First-principles data

crystal, case, theory, remark, result
reaction Ru(PhEt)(chd)* → Ru(cyclo[C(CHCH3)CHCHCHCHCH])(chd)* + H* on Ru(0001) precovered with 1.3 PhEt per nm², "1.59 nm² cell, PhEt: ethylbenzene, chd: 1,3-cyclohexadiene", RPBE//rev-vdW-DF2, "the reactant is unbound in this method, so this means little", reaction barrier measured from the adsorbed reactant 1.06 eV
a-Si3N4 with 4.3 NH2/nm² and 4.3 NH/nm², "reaction C2H3O2* + H2O → AcOH + OH* at a full inhibitor layer of acetic acid (bound by AcOH + NH2* → C2H3O2* + NH3; 4.3 per nm²), at a gas pressure of 10 Pa, in a 1.16 nm² simulation cell", transition-state theory on r2SCAN+rVV10, this method missed its lab check on layers' densities and losses; its edge-sharing tetrahedra may be unusually reactive; one patch of a glass that a learned potential made; the saddle covers only part of the step; the slab has a lower form; the top comes before the co-reactant splits, "Arrhenius E_a of the reaction from the adsorbed state at 250 °C 0.90 eV; log10 of the frequency factor for reaction of the adsorbed molecule in s⁻¹ at 250 °C 11.3; log10 k_fwd (k_fwd in s⁻¹, adsorbed reactant) at 250 °C 2.6; common logarithm of the rate coefficient for the reverse process (per second) at 250 °C 0.6; log10 of the probability of reaction per gas-surface collision at 250 °C -8.2"